DFT results

| Crystal | Symmetry | System | Theory | Remark | Result |
|---|---|---|---|---|---|
| SnBiSbTe₄ | R3m | - | LAK | - | mean electron mass 0.11 electron masses |
| Ga₂Al₃NP₄(0 1 0) surface | Cm | 7.4 Å film | PBEsol | - | electron affinity 4.15 eV |
| Ge₁₁Si₃ | P1 | In atom occupying a Ge lattice site (site 6 of 11), 1 in 22 | r²SCAN+rVV10 | doubtful | substitution energy 0.65 eV |
| HfMoN₂(112̄0) surface | P6̄m2 | 4.5 Å film | PBE | - | density of states within about 0.2 eV of the Fermi level 0.562 states/eV per atom |